First-principles data

When an In atom (bonded to 6 O; to 5 O without the defect; 2.57 Å from the defect) at an O vacancy holding two H (charge +2; as one H on metal and a hydroxyl; the missing O was bonded to 2 Ga and 1 Zn; nearest metals Ga at 1.9 Å, Ga at 1.9 Å, Zn at 2.6 Å, In at 3.6 Å and Ga at 3.8 Å) in low-density a-InGaZnO$_4$ model with ρ = 5.24 g·cm⁻³ is calculated with DFT (r2SCAN) (remark: such values missed their lab check, which had only other elements; a learned potential made the glass; the sign means little, as η is near 1), the quadrupole coupling constant C_Q of ¹¹⁵In is 299 MHz and the quadrupolar asymmetry parameter η$_Q$ is 0.98.